The (0001) surface of Ti$_4$WC$_4$N [P6$_3$/mmc] was studied in r²SCAN, where its surface energy γ equals 3.37 J/m2.
The (0001) surface of PtTi$_{14}$As$_7$Te$_{14}$ [R$\bar{3}$] was studied in r²SCAN, where its surface energy γ equals 0.12 J/m2.
Within r²SCAN, the (11$\bar{2}$4) surface of calcium metaantimonate [P6$_3$/mcm] is found to have a surface energy γ of 1.13 J/m2.
The (110) surface of La$_4$Be$_2$Al$_2$O$_{11}$ [C2] was studied in r²SCAN, where its surface energy γ equals 1.18 J/m2.